Simulation summary

1. amorphous InGaZnO4, O atom (bonded to 1 In, 2 Ga and 1 Zn; 3.89 Å from the defect) at interstitial H (charge -1; as H on metal; nearest metals Ga at 1.8 Å, In at 2.0 Å, Ga at 2.9 Å, In at 2.9 Å and In at 3.0 Å): DFT-r2SCAN (remark: not checked against measurements; a learned potential made the glass; usually not the lowest form at this charge; without the cell's charged background, about 0.2 eV higher per unit of positive charge; with the core hole its sign may differ) O 1s BE shift (initial state only) vs. mean O BE of the defect-free film 0.51 eV, initial-state contribution to the O 1s binding energy shift, referenced to the same atom with no defect present -0.01 eV